Calculated properties

Formula; Space group; System; Functional; Remark; Result
a-InGaZnO4 obtained at a quenching rate of 3 K ps⁻¹; -; "Zn atom (bonded to 4 O; 2.67 Å from the defect) at an O vacancy holding one H (charge +1; as H on metal; the missing O was bonded to 2 Ga and 1 Zn; nearest metals Ga at 1.8 Å, Ga at 2.0 Å, Zn at 2.7 Å, Zn at 2.9 Å and Zn at 3.2 Å)"; DFT-r2SCAN; "such values missed their lab check; a learned potential made the glass"; "C_Q (e²qQ/h) of ⁶⁷Zn 31.1 MHz; quadrupolar asymmetry parameter ηQ 0.44"
the reaction Ru(PhEt)(chd)* → Ru(PhEt)* + chd* on Ru(0001); -; PhEt: ethylbenzene, chd: 1,3-cyclohexadiene; harmonic transition-state theory on RPBE//rev-vdW-DF2; "the path may rise further; only an estimate, as no saddle converged; the reactant is unbound in this method, so this means little"; "log10(k1/s⁻¹), forward step, T = 200 °C -4.0; log10(k1/s⁻¹), forward step, T = 300 °C -0.9; log10(k1/s⁻¹), forward step, T = 400 °C 1.2"
V_O in a-In-Zn-O (In:Zn = 1:3); -; 153-atom sample no. 1; HSE06 (relaxed in HSE06) + transition-state theory with r²SCAN prefactors; "a learned potential made the glass; not checked against measurements"; "log10 of the defect diffusion coefficient in cm²/s for charge state +2 at 100 °C -13.2; log10 of the defect diffusion coefficient in cm²/s for charge state +2 at 200 °C -10.7; log10 of the defect diffusion coefficient in cm²/s for charge state +2 at 300 °C -9.2; log10 of the defect diffusion coefficient in cm²/s for charge state +2 at 400 °C -8.2"
monoclinic hafnium oxide; -; Cr substituting for Hf, net spin 2 μB at charge +2 and 1 μB at charge +1; DFT-HSE06; "the same atoms are lower as another defect; the host itself traps this carrier about as well"; "double donor level (2+/+) above Ev 0.34 eV; double donor level (2+/+) below Ec 5.38 eV"
a-In–Ga–Zn–O with cation ratio In:Ga:Zn = 2:3:1; -; "H atom (neighbours Ga at 1.61 Å (which has 3 O), In at 2.09 Å (5 O); nearest O at 2.68 and 2.69 Å) at an O vacancy holding one H (charge +1; as H on metal; the missing O was bonded to 1 In and 2 Ga; nearest metals Ga at 1.7 Å, In at 2.0 Å, Ga at 2.8 Å, Ga at 2.9 Å and Ga at 3.3 Å)"; LAK on r²SCAN geometries; "such values missed their lab check, which had only other elements; a learned potential made the glass"; "nuclear quadrupole coupling constant C_Q of ²H 0.076 MHz; quadrupolar asymmetry parameter ηQ 0.22"
the CsCl-type NiAl(110) / 6.9 H atoms per nm² / CsCl-type NiAl(110) junction; -; listed from the bottom up, close-packed rows parallel; DFT-r2SCAN; "this method missed its lab check; an idealized interface; a lower structure may exist"; W_sep at the weakest cut 2.81 J m-2
silicon; -; substitutional Ta atom; DFT-r2SCAN; may be far off, from a poor partition; "Bader charge on Ta for defect charge state q = +1 0.90 e; Bader charge on Ta for defect charge state q = 0 0.92 e; Bader charge on Ta for defect charge state q = -1 0.85 e"
amorphous Ga-Zn oxide (Ga:Zn = 1:1); -; "Ga atom (neighbours O at 1.82, 1.83, 1.84 and 2.10 Å; nearest metal Ga at 2.83 Å; 2.32 Å from the defect) at an O vacancy (charge +1; the missing O was bonded to 3 Ga; nearest metals Ga at 1.9 Å, Ga at 2.3 Å, Zn at 2.8 Å, Ga at 3.0 Å and Zn at 3.4 Å)"; HSE06 on r²SCAN geometries; "a learned potential made the glass; this form is never the stable one in HSE06"; "atomic s spin population ρs in the PAW sphere 0.003 electrons; l = 1 projected spin population in the atom's PAW augmentation sphere 0.004 electrons; d spin density integrated over the atom's PAW sphere 0.003 electrons"
ordered In0.125Al0.875N; Cm; Ni in an interstitial position, an ordered alloy, with the pure elements as reservoirs; r²SCAN with HSE06 band edges; "a lower state may be missing; not checked against measurements"; "formation energy for EF in the middle of the band gap 4.14 eV; equilibrium charge state for a mid-gap Fermi level 1 e"
V_O + F near the interface of a-HfO2 on a-In2O3; -; 2.0 Å into the amorphous HfO2 from interface 1; DFT-r2SCAN; "one site in one model; shallow levels aren't counted"; charge state stable throughout the band gap of amorphous In2O3 1 e
amorphous In-Ga-Zn oxide (In:Ga:Zn = 1:4:1); -; "Ga atom (neighbours O at 1.85, 1.85, 1.88 and 1.88 Å; nearest metal Ga at 3.02 Å; 2.41 Å from the defect) at an O vacancy holding two H (charge +1; as two H on metals; the missing O was bonded to 3 Ga and 1 Zn; nearest metals Ga at 1.8 Å, Ga at 2.0 Å, Ga at 2.4 Å, Zn at 2.5 Å and Ga at 3.5 Å)"; DFT-r2SCAN; "a learned potential made the glass; the structure isn't a minimum in HSE06; this method's Ga and In couplings were 30 to 70% too small in two measured radicals; the isotropic part lacks core polarization; this form is never the stable one in HSE06"; "isotropic hyperfine parameter for ⁶⁹Ga -16.2 MHz; smallest-magnitude principal component of the ⁶⁹Ga HFC tensor -15.7 MHz; gallium-69 principal hyperfine parameter A of intermediate magnitude -16.3 MHz; largest-magnitude principal value of the ⁶⁹Ga hyperfine tensor -16.5 MHz"
the gas-phase reaction TiCl3(NHEt) → TiCl3 + NHEt; -; -; a collision-limit estimate on CCSD(T)//PBE0-D3(BJ); not checked against measurements; "upper-limit estimate of log10(k∞ / s⁻¹) at T = 200 °C -17.9; upper-limit estimate of log10(k∞ / s⁻¹) at T = 300 °C -11.5; upper-limit estimate of log10(k∞ / s⁻¹) at T = 400 °C -7.0"
C on S's site beside a vacancy of S in the same plane in free-standing monolayer 2H-MoS2; -; -; DFT-HSE06; -; "thermodynamically stable charge state with the Fermi level at mid-gap 0.00 e; highest stable charge state 0.00 e; lowest thermodynamically stable charge state -1 e"
CH4-adsorbed hydroxylated bixbyite In2O3 (111) surface, 3.4 bridging OH groups/nm²; -; coverage 0.56 per nm², intact; HSE06-D3//r²SCAN+rVV10; not checked against measurements; adsorption energy, defined as E(adsorbate/surface) − E(surface) − E(free adsorbate) -0.29 eV
clean Si0.5Ge0.5(100)-p(2×2) surface with buckled dimers; -; one impact of a neutral 25 eV Ar atom, incident along the normal, on a line that passes 0.80 Å from Ge at the top and 1.81 Å from Ge 1.5 Å below the top, slab at 0 K; r²SCAN+rVV10 on r²SCAN geometries; "not checked against measurements; a longer run might end differently; one trajectory, not a mean"; net energy change of the relaxed slab plus any departed species at rest, relative to the pristine slab and the free projectile 1.35 eV
amorphous In-Ga-O with In:Ga = 2:1; -; "O atom (bonded to 4 In; 3.78 Å from the defect) at interstitial H (charge -1; as H on metal; nearest metals In at 1.9 Å, In at 1.9 Å, In at 2.8 Å, In at 3.0 Å and In at 3.3 Å)"; HSE06 on r²SCAN geometries; "such values missed their lab check; a learned potential made the glass; usually not the lowest form at this charge; includes a lasting rearrangement of the glass"; nuclear quadrupole coupling constant C_Q of ¹⁷O -2.47 MHz